First-principles data

the isolated neutral Zn–Nb diatomic system (best candidate found for the electronic ground state) was studied in scalar-relativistic r²SCAN, where its energy difference ΔE between the second-lowest and lowest electronic configurations found at a separation of 2.4 Å equals 0.01 eV and its energy difference ΔE between the second-lowest and lowest electronic configurations found at a separation of 2.6 Å equals 0.04 eV. N on O's site in amorphous In-Zn oxide (In:Zn = 1:2) (at an O site originally bonded to Zn at 1.86 Å, Zn at 1.90 Å, Zn at 1.90 Å, Fermi level at the conduction band minimum, against ½N2 and ½O2) was studied in r²SCAN (remark: a learned potential made the glass; not checked against measurements, and a related check on crystals missed; one site in one model), where its defect formation energy, q = +1 equals 4.79 eV and its defect formation energy, q = -1 equals 4.33 eV. Within r²SCAN on HSE06 geometries, aluminum-site phosphorus (P$_{\mathrm{Al}}$) in w-AlN (charge -1, spin 1/2, about Cs symmetry, nucleus: P with 2 N at 1.77 Å, part of the defect and with the most spin) (remark: this charge is never the stable one) is found to have a Voronoi atomic spin population ρ of 0.492 electrons. Within optB88-vdW//r²SCAN+rVV10, bis(ethylcyclopentadienyl)ruthenium adsorbed on a full inhibitor layer of butylphosphonic acid (bound by BuPO3H2 + OH* → PC4H10O3* + H2O; 4.7 per nm²), less one molecule per cell, on amorphous Ta2O5 with 4.7 OH per nm² (1.27 nm² cell) (remark: not checked against measurements; one patch of a glass that a learned potential made; the reference layer relaxed to a lower form; the slab has a lower form) is found to have an energy of molecular adsorption, with negative values meaning bound of -1.01 eV. Within HSE06//r²SCAN+rVV10, GaN(0001), with OH on three in four of the top Ga atoms and H2O on the rest, after adsorbing 1.9 HCl per nm² (1.05 nm² cell) (remark: a rebuilt layer, which a real surface needn't reach; the polar slab has an unscreened field; the starting surface has a lower form) is found to have a shift of the vacuum level from the unmodified surface, relative to the potential deep in the slab of 0.60 eV. initially bare α-Al$_{2}$O$_{3}$(0001) with 10.2 × 10¹⁴ O atoms/cm² each replaced by 2 F (1.37 nm² surface cell) was studied in r²SCAN+rVV10 (remark: a rebuilt layer, which a real surface needn't reach), where its shift of the vacuum level from the unmodified surface, relative to the potential deep in the slab equals 2.88 eV. the cleavage of adsorbed Ta(CH$_{3}$)$_{2}$NCl$_{2}$ into adsorbed Ta(CH$_{3}$)$_{2}$Cl$_{2}$ and one N adatom on the N-terminated (10$\bar{1}$1) face of epsilon-TaN was studied in harmonic transition-state theory on RPBE//rev-vdW-DF2 (remark: a lower path, on which other bonds change too, may exist; the barrier may be too low, as DFT didn't follow the whole path), where its log10 of the forward rate constant in s⁻¹ at 200 °C equals -4.4, its log10 of the forward rate constant in s⁻¹ at 300 °C equals -1.4, its log10 of the forward rate constant in s⁻¹ at 400 °C equals 0.7 and its log10 k$_{b}$ (s⁻¹ per site, unit coverages) at 300 °C equals 3.6. Na impurity in NTi (space group Fm$\bar{3}$m) (element-rich limits at μ$_{i}$ = μ$_{i}$(pure element) or where a vacancy formation energy reaches zero, other compounds neglected) was studied in optB86b-vdW on r²SCAN geometries (remark: not checked against measurements), where its Ti-rich equilibrium activation enthalpy of interstitial diffusion, with its most stable site as the zero of energy equals 8.29 eV and its N-rich equilibrium activation enthalpy of interstitial diffusion, with its most stable site as the zero of energy equals 10.80 eV. Within HSE06, silicon-site chromium (Cr$_{\mathrm{Si}}$) in β-N$_{4}$Si$_{3}$ (space group P6$_{3}$/m) (atoms exchanged with reservoirs of the pure elements) (remark: a hybrid suits this metal reservoir poorly; not checked against measurements) is found to have a formation energy (E$_{F}$ = E$_{g}$/2) of 2.71 eV, a q minimizing the formation energy E$_{f}$(q) at E$_{F}$ = E$_{g}$/2 above the VBM of -1 e, an E$_{f}$(q = +1, E$_{F}$ = E$_{VBM}$) of 2.53 eV, an E$_{f}$(q = 0, E$_{F}$ = E$_{VBM}$) of 3.04 eV, an E$_{f}$(q = -1, E$_{F}$ = E$_{VBM}$) of 5.59 eV and an E$_{f}$(q = -2, E$_{F}$ = E$_{VBM}$) of 9.75 eV. Within harmonic transition-state theory on RPBE//rev-vdW-DF2, the elementary step CCHCHCC* → CHCC* + CHC* on CoAl(110) with mixed Al/Co termination is found to have a log10 of the forward rate constant in s⁻¹ at 200 °C of -6.9, a log10 of the forward rate constant in s⁻¹ at 300 °C of -3.5, a log10 of the forward rate constant in s⁻¹ at 400 °C of -1.1 and a log10 k$_{b}$ (s⁻¹ per site, unit coverages) at 300 °C of 8.1. Within DD-RSH-CAM, the aluminum interstitial (Al$_{\mathrm{i}}$) in 2H-MoS$_{2}$ (space group P6$_{3}$/mmc) (remark: a lower state may be missing; this method missed its lab check) is found to have a transition level ε(+2/+1) measured from the VBM of 0.39 eV and a transition level ε(+2/+1) measured down from the CBM of 1.07 eV. Within scalar-relativistic Hartree-Fock, the isolated neutral V–W diatomic system (ΔE = E$_{pair}$ − ΣE_atom, lowest electronic state identified) (remark: not checked against measurements) is found to have an interatomic potential energy U(r) at r = 0.7 Å of 659.1 eV, an interatomic potential energy U(r) at r = 0.8 Å of 374.4 eV and an interatomic potential energy U(r) at r = 0.9 Å of 217.6 eV. Within ωB97M-V//ωB97X-D3(BJ), gaseous AlHCl2 (name: dichlorohydridoaluminium) is found to have an ionization energy without geometry relaxation of 11.84 eV and an adiabatic ionisation energy of 11.13 eV. the reaction SiOC(CH3)(CHC(CH3)(O))* → acac* + Si* on Si-terminated NiSi2(111) (acac: acetylacetonate) was studied in r²SCAN+rVV10//rev-vdW-DF2 (remark: not checked against measurements), where its ΔE$_{rxn}$ (species adsorbed separately) equals 0.31 eV. the reaction Ti(CH3)2Cp2(g) + 2 SiH2Cl2(g) → TiSi2(s) + 12/5 CpH(g) + 4/5 H2(g) + 4 HCl(g) was studied in optB88-vdW//rev-vdW-DF2 (remark: this method missed its lab check, putting depositions too far uphill), where its ZPE-uncorrected reaction energy (electronic energies only) equals 4.66 eV, its Gibbs free energy of reaction at 200 °C and 1 bar partial pressure of each gas equals 1.77 eV, its Gibbs free energy of reaction at 300 °C and 1 bar partial pressure of each gas equals 1.22 eV and its Gibbs free energy of reaction at 400 °C and 1 bar partial pressure of each gas equals 0.69 eV. A Zn atom (bonded to 4 O; 3.64 Å from the defect) at an O vacancy holding one H (charge +1; as H on metal; the missing O was bonded to 2 Ga and 1 Zn; nearest metals Ga at 1.7 Å, Ga at 1.9 Å, Zn at 2.0 Å, In at 3.2 Å and Zn at 3.4 Å) in amorphous oxide with a metal composition of In:Ga:Zn = 1:1:2 was studied in HSE06 on r²SCAN geometries (remark: such values missed their lab check; a learned potential made the glass), where its QCC C_Q for Zn-67 equals 12.8 MHz. Within HSE06 + Boltzmann transport with a constant relaxation time, Sr3Sn5 (space group Cmcm) (r2SCAN structure, axes b < a < c) (remark: the same calculation in r2SCAN missed its lab check on Hall coefficients for a constant mean free path) is found to have an ordinary Hall coefficient R$_{0}$ at 295 K in a weak field parallel to a (negative for electron-like carriers) of 0.613 ×10⁻¹⁰ m³/C, an ordinary R$_{H}$ at 295 K (H ∥ b, low-field limit, negative if electron-like) of 1.65 ×10⁻¹⁰ m³/C, a low-field ordinary Hall coefficient R$_{H}$ at 295 K for B ∥ c of -2.68 ×10⁻¹⁰ m³/C and an ordinary ⟨R$_{H}$⟩ (295 K, B → 0, orientation average) of -0.141 ×10⁻¹⁰ m³/C. Within HSE06, tetragonal YC2 (space group I4/mmm) (remark: not checked against measurements) is found to have a resistivity–mean free path product for transport along a, constant-λ approximation of 12.7 ×10⁻¹⁶ Ω m², a c-axis ρ₀λ figure of merit in the constant-mean-free-path approximation of 8.18 ×10⁻¹⁶ Ω m² and a direction-averaged ρ₀λ product (constant mean free path approximation) of 10.7 ×10⁻¹⁶ Ω m². crystalline germanium (Fd-3m) with 6.8×10²⁰ cm⁻³ of indium impurities occupying 1.56% of the lattice sites (neutral dopants arranged periodically, fixed undoped r2SCAN cell, without spin-orbit interaction, E$_{c}$ evaluated at L) was studied in HSE06 on r²SCAN geometries (remark: not checked against measurements), where its Fermi velocity relative to that of the undoped band, corrected for supercell zone folding equals 1, its spectral weight of the band crossing E$_{F}$ after unfolding equals 87 %, its contribution of indium orbitals to the band on the Fermi surface (FS) equals 4.5 % and its contribution of the replaced host atom to the band at the Fermi surface before doping equals 1.6 %. the elementary step WO$_{2}$Cl$_{2}$* + SiI$_{3}$* → WO$_{2}$Cl* + SiClI$_{3}$* on Si-terminated tetragonal WSi$_{2}$(112) was studied in harmonic transition-state theory on optB88-vdW//rev-vdW-DF2 (remark: the same calculation in rev-vdW-DF2 missed its lab check on barriers; only an estimate, as no saddle converged; further bonds break past the saddle), where its log10(k$_{f}$/s⁻¹) at 200 °C, per site at unit coverages equals -0.3, its log10(k$_{f}$/s⁻¹) at 300 °C, per site at unit coverages equals 1.9 and its log10(k$_{f}$/s⁻¹) at 400 °C, per site at unit coverages equals 3.5. Within r²SCAN on HSE06 geometries, Si on C's site in 4H-SiC (space group P63mc) (4H polytype, charge +1, spin 1/2, on the quasi-cubic site of C, about C1 symmetry, nucleus: Si with 3 C at 1.85 to 1.88 Å and 1 Si at 2.20 Å, 2.2 Å from the atom with the most spin) (remark: the isotropic part lacks core polarization) is found to have a ²⁹Si a$_{iso}$ of -5.37 MHz and a ²⁹Si anisotropic hyperfine parameter b (with A∥ = a + 2b) of -12.5 MHz. The reaction [CH3O3S]* + Ru(EtCp)2 → EtCp* + [CH3O3S]Ru(EtCp) (Ru(EtCp)2 = bis(ethylcyclopentadienyl)ruthenium) at a full inhibitor layer of methanesulfonic acid (bound by MeSO3H → CH3SO3* + ½ H2; 5.4 per nm²) on bare (111) face of copper (1.48 nm² supercell) was studied in rev-vdW-DF2//r²SCAN+rVV10 (remark: not checked against measurements; a higher saddle may lie on the way; a surface atom is drawn up, over an unknown barrier; an inhibitor lifts off the surface, over an unknown barrier; from a constrained structure, not a true saddle; the reference layer relaxed to a lower form; the true top may be higher), where its apparent barrier (transition state vs. separated reactants) equals 3.22 eV and its transition-state energy relative to the adsorbed state equals 3.81 eV. An In atom (bonded to 6 O; 3.13 Å from the defect) at an O vacancy holding two H (charge 0; as two H on metals; the missing O was bonded to 3 In and 1 Ga; nearest metals In at 2.2 Å, In at 2.2 Å, In at 2.2 Å, Ga at 2.3 Å and In at 3.1 Å) in amorphous oxide with a metal composition of In:Ga:Zn = 4:1:1 was studied in r²SCAN (remark: such values missed their lab check, which had only other elements; a learned potential made the glass), where its C_Q (e²qQ/h) of ¹¹⁵In equals 125 MHz and its electric field gradient asymmetry parameter equals 0.36. extra H atom at an interstitial site near the amorphous HfO$_{2}$/amorphous InGaZnO$_{4}$ interface (1.7 Å deep in the amorphous HfO$_{2}$ measured from interface #1, number of O bonds 1 for charge +1 e and 1 for charge -1 e) was studied in HSE06 (remark: one site in one model), where its net spin magnetic moment in charge state +1 equals 0.00 Bohr magnetons, its nearest-neighbor distance of the H atom, to O, charge state +1 equals 0.994 Å and its IAO-based partial atomic charge on H at total charge +1 equals 0.38 e.